the gas-phase oxidative addition CuI + N2H4 → Cu(NH2)2I | ωB97X-D3(BJ) (remark: spin-contaminated; the path may end in a higher isomer of the product) | N···N separation in the product (cleaved bond) 3.61 Å | MBO(N···N) in the product, broken bond 0.06 | product-state d(Cu–N) for the shorter new bond 1.80 Å | copper–nitrogen Mayer bond order, shorter new bond in the product 1.02 | longer new Cu-N bond length in the product 1.88 Å | MBO(Cu-N), longer new bond, product 0.69
reactant complex of the gas-phase oxidative addition TaHCp2 + N2H4 → TaH(NH2)2Cp2, triplet spin state | ωB97X-D3(BJ) | N···N separation for the bond broken by the reaction 1.43 Å | Mayer BO for the N-N bond that undergoes cleavage 1.11 | Ta-N distance, shorter of the reaction's new bonds 3.80 Å | Mayer BO of the shorter Ta-N bond created by the reaction 0.04 | Ta-N distance, longer of the reaction's new bonds 3.97 Å | Mayer bond order of the longer Ta-N bond formed in the reaction 0.00